Calculated properties

## amorphous In-Ga oxide (In:Ga = 3:1), In atom (bonded to 6 O at 2.10 to 2.36 Å) (the 2nd highest in coupling of 3 such), defect-free, quenched sample 8
HSE06 on r2SCAN geometries results
remark: such values missed their lab check, which had only other elements; a learned potential made the glass
¹¹⁵In NQCC (C_Q): -189 MHz

## amorphous In-Zn oxide (In:Zn = 2:1), In atom (bonded to 5 O; 3.92 Å from the defect) at an O vacancy (charge 0; the missing O was bonded to 4 In; nearest metals In at 2.0 Å, In at 2.0 Å, In at 2.5 Å, In at 2.6 Å and In at 3.3 Å)
LAK on r2SCAN geometries results
remark: such values missed their lab check, which had only other elements; a learned potential made the glass; it may ionize in a larger cell; includes a lasting rearrangement of the glass
¹¹⁵In NQCC (C_Q): -228 MHz